DFT results

Crystal, Symmetry, System, Functional, Remark, Transition level above the valence band top at +2% biaxial strain in the (001) plane (0/-1) [eV]
HfZrO4, Pc, "Sc on Hf's site next to W on Hf's site, an ordered alloy, in its lowest form at each charge", hybrid DFT (HSE06), the supercell may bias an open shell's anisotropy; it may have changed its form; not checked against measurements, 3.717
low quartz (silica), -, "S–F complex (S_O–F_i), lowest-energy configuration for each charge state", hybrid DFT (HSE06), the supercell may bias an open shell's anisotropy; it may have changed its form; not checked against measurements, 3.666